Computed values

## O on the site of a dangling-bond As bonded to one As, one Ga and one In, near the Al2O3/As-terminated In0.5Ga0.5As(001) interface, depth 1.3 Å in In0.5Ga0.5As from interface 2, between its lower As-terminated (001) face and Al2O3
HSE results
remark: one site in one model; the defect moves or rebonds away from this site; this method missed its lab check
isotropic As-75 hyperfine coupling constant of the atom with the largest spin density, charge state -1: 73.2 MHz